DFT results

At the HSE06 hybrid DFT level, a neutral vacant Se site (Va(Se)) in Li2MnSnSe4 (lithium manganese tin selenide) (I-4) (32-atom supercell, referenced to the pure elements) (remark: doubtful: it includes the strain energy of another functional's geometry) shows a ΔE_f of 2.1 eV.
At the MS-B86bl level, a neutral vacant Pd site (Va(Pd)) in Sc2PdAg intermetallic (Fm-3m) (32-atom supercell, referenced to the pure elements) (remark: doubtful: it includes the strain energy of another functional's geometry) shows a ΔE_f of 2.5 eV.
According to r2SCAN meta-GGA, a neutral O interstitial in Ga2Al5As7 (Imm2) (28-atom cell, from the pure elements) has a ΔE_f of -1.7 eV.
According to r2SCAN meta-GGA, a neutral vacant Zn site (Va(Zn)) in K2Po2Zn (Ibam) (30-atom supercell, referenced to the pure elements) has a ΔE_f of 2.0 eV.
According to WC, neutral La on the In site (La(In)) in La2Zn2In intermetallic (P4/mbm) (30-atom supercell, referenced to the pure elements) (remark: doubtful: it includes the strain energy of another functional's geometry) has a ΔE_f of 1.3 eV.
At the PET-MAD-S 1.6 (machine-learned potential) level, neutral C at an interstitial site (C(i)) in MgPd2Cu intermetallic (P4/mmm) (32-atom supercell, referenced to the pure elements) (remark: doubtful: it relaxed to a cell whose proportions differ from the given one's by over 8%) shows a ΔE_f of 1.6 eV.
According to DFT (PBEsol), a neutral vacant Ni site (Va(Ni)) (13-fold site) in Ni6Zn2Ge (nickel zinc germanide) (P-62m) (27-atom supercell, referenced to the pure elements) has a ΔE_f of 1.3 eV.
According to r2SCAN+D3(BJ), a neutral vacant As site (Va(As)) (site 2 of 3) in Sr2AgCu3As4 (strontium silver copper arsenide) (P-4m2) (30-atom supercell, referenced to the pure elements) has a ΔE_f of 0.7 eV.
According to mBEEF, a neutral vacant Fr site (Va(Fr)) in FrRbSb3 (francium rubidium antimonide) (Fmmm) (30-atom supercell, referenced to the pure elements) has a ΔE_f of 1.9 eV.
According to r2SCAN meta-GGA, neutral Au on the Pt site (Au(Pt)) in Sc3Pt2Au intermetallic (P4/mmm) (24-atom supercell, referenced to the pure elements) has a ΔE_f of 0.9 eV.
At the DFT (PBEsol) level, a neutral vacant Nb site (Va(Nb)) (4-fold site) in Ge2Nb5Sb (I4/mcm) (32-atom supercell, referenced to the pure elements) (remark: doubtful: it relaxed to a cell whose proportions differ from the given one's by over 8%) shows a ΔE_f of 1.7 eV.
At the DFT (PBEsol) level, a neutral vacant Ga site (Va(Ga)) (next to 2 N) in Ga4NP2Sb (Pmm2) (32-atom supercell, referenced to the pure elements) shows a ΔE_f of 0.0 eV.
According to r2SCAN meta-GGA, a neutral vacant Al site (Va(Al)) in LaPd5Al2 intermetallic (I4/mmm) (32-atom supercell, referenced to the pure elements) (remark: doubtful) has a ΔE_f of 2.5 eV.
According to SevenNet-l3i5+D3(BJ) (machine-learned potential), a neutral native Ge interstitial (Ge(i)) in GeIO6Rb (P312) (27-atom supercell, referenced to the pure elements) has a ΔE_f of -0.1 eV.
According to r2SCAN meta-GGA, a neutral vacant Mg site (Va(Mg)) in BaMg4Ge3 (barium magnesium germanide) (P4/mmm) (32-atom supercell, referenced to the pure elements) has a ΔE_f of 1.4 eV.
At the DFT (PBEsol) level, a neutral vacant Ge site (Va(Ge)) in CuGePSe (R3m) (28-atom supercell, referenced to the pure elements) shows a ΔE_f of 1.8 eV.